Calculated properties

crystal  space group  system  theory  bandgap of the input band structure (HSE06 with SOC) [eV]
Ba2ZnN2  I4/mmm  temperature: 600, bands: hse06, carriers: holes, doping: 19  r²SCAN's bands fitted to HSE06's (with spin-orbit coupling)  1.21
CdSbP  P4122, tetragonal  temperature: 600, bands: hse06, carriers: electrons, doping: 19  r²SCAN's bands fitted to HSE06's (with spin-orbit coupling)  0.74
Sb2TeSe2  R3m, rhombohedral  temperature: 600, bands: hse06, carriers: electrons, doping: 19  r²SCAN's bands fitted to HSE06's (with spin-orbit coupling)  0.32
Ag2MgGeSe4  I-42m, tetragonal  temperature: 900, bands: hse06, carriers: holes, doping: 19  r²SCAN's bands fitted to HSE06's (with spin-orbit coupling)  1.13
Ge2TeSe  R3m, rhombohedral  temperature: 900, bands: hse06, carriers: electrons, doping: 19  r²SCAN's bands fitted to HSE06's (with spin-orbit coupling)  0.62
In2Al3Sb5  C2  temperature: 300, bands: hse06, carriers: electrons, doping: 19  r²SCAN's bands fitted to HSE06's (with spin-orbit coupling)  1.30
Ba2PtTe  Fm-3m  temperature: 600, bands: hse06, carriers: electrons, doping: 19  r²SCAN's bands fitted to HSE06's (with spin-orbit coupling)  1.42
CdP  Pbca  temperature: 900, bands: hse06, carriers: electrons, doping: 19  r²SCAN's bands fitted to HSE06's (with spin-orbit coupling)  1.14
PbMoO4  I41/amd  temperature: 900, bands: hse06, carriers: electrons, doping: 19  r²SCAN's bands fitted to HSE06's (with spin-orbit coupling)  3.77
Ba3Th3Au6Sb8  R3, rhombohedral  temperature: 300, bands: hse06, carriers: holes, doping: 19  r²SCAN's bands fitted to HSE06's (with spin-orbit coupling)  0.87
Tl4CaTe3  I4/mcm, tetragonal  temperature: 300, bands: hse06, carriers: holes, doping: 19  r²SCAN's bands fitted to HSE06's (with spin-orbit coupling)  0.25
TlCu3S2  C2/m, monoclinic  -  r²SCAN's bands fitted to HSE06's (with spin-orbit coupling)  1.00
InSbO4  P21/c  temperature: 300, bands: hse06, carriers: electrons, doping: 19  r²SCAN's bands fitted to HSE06's (with spin-orbit coupling)  2.75
HgAl2GeSb4  I-42m, tetragonal  temperature: 600, bands: hse06, carriers: electrons, doping: 19  r²SCAN's bands fitted to HSE06's (with spin-orbit coupling)  0.49
TlCuHfS3  Pnma  -  r²SCAN's bands fitted to HSE06's (with spin-orbit coupling)  1.60
BiAsO4  I41/a  temperature: 900, bands: hse06, carriers: electrons, doping: 19  r²SCAN's bands fitted to HSE06's (with spin-orbit coupling)  3.84
K2InGaSn4  Cc, monoclinic  temperature: 600, bands: hse06, carriers: holes, doping: 19  r²SCAN's bands fitted to HSE06's (with spin-orbit coupling)  0.77
CuAuGaAlTe4  I-4  temperature: 600, bands: hse06, carriers: holes, doping: 19  r²SCAN's bands fitted to HSE06's (with spin-orbit coupling)  1.11
ScSbTe3  R3m, rhombohedral  temperature: 300, bands: hse06, carriers: holes, doping: 19  r²SCAN's bands fitted to HSE06's (with spin-orbit coupling)  0.52
ZrSn2Se4  Pbam  temperature: 900, bands: hse06, carriers: electrons, doping: 19  r²SCAN's bands fitted to HSE06's (with spin-orbit coupling)  0.99
Mg3CdSb8  C222, orthorhombic  temperature: 900, bands: hse06, carriers: electrons, doping: 19  r²SCAN's bands fitted to HSE06's (with spin-orbit coupling)  1.22
SrZrN2  R-3m, rhombohedral  temperature: 300, bands: hse06, carriers: electrons, doping: 19  r²SCAN's bands fitted to HSE06's (with spin-orbit coupling)  1.13
K2Zn3Sn2Sb6  I-43m, cubic  temperature: 600, bands: hse06, carriers: holes, doping: 19  r²SCAN's bands fitted to HSE06's (with spin-orbit coupling)  0.79
AgScSe2  R3m, rhombohedral  temperature: 300, bands: hse06, carriers: holes, doping: 19  r²SCAN's bands fitted to HSE06's (with spin-orbit coupling)  1.58
TlInSe2 (thallium indium diselenide)  R3m, rhombohedral  temperature: 300, bands: hse06, carriers: electrons, doping: 19  r²SCAN's bands fitted to HSE06's (with spin-orbit coupling)  0.73
MgSb2I2  P-3m1, trigonal  temperature: 600, bands: hse06, carriers: holes, doping: 19  r²SCAN's bands fitted to HSE06's (with spin-orbit coupling)  1.51
Tl2CaS2  R-3m, rhombohedral  temperature: 900, bands: hse06, carriers: holes, doping: 19  r²SCAN's bands fitted to HSE06's (with spin-orbit coupling)  1.57
AgAlGeSe4  I-4, tetragonal  temperature: 600, bands: hse06, carriers: holes, doping: 19  r²SCAN's bands fitted to HSE06's (with spin-orbit coupling)  2.37
AgAs2  P21/c  temperature: 600, bands: hse06, carriers: electrons, doping: 19  r²SCAN's bands fitted to HSE06's (with spin-orbit coupling)  0.95
Mg3Bi2 (magnesium bismuthide)  I-42d, tetragonal  temperature: 900, bands: hse06, carriers: holes, doping: 19  r²SCAN's bands fitted to HSE06's (with spin-orbit coupling)  0.36
Sr2BiI  R-3m, rhombohedral  temperature: 900, bands: hse06, carriers: electrons, doping: 19  r²SCAN's bands fitted to HSE06's (with spin-orbit coupling)  1.03
Ge3TeSe2  Pnma  temperature: 600, bands: hse06, carriers: electrons, doping: 19  r²SCAN's bands fitted to HSE06's (with spin-orbit coupling)  1.05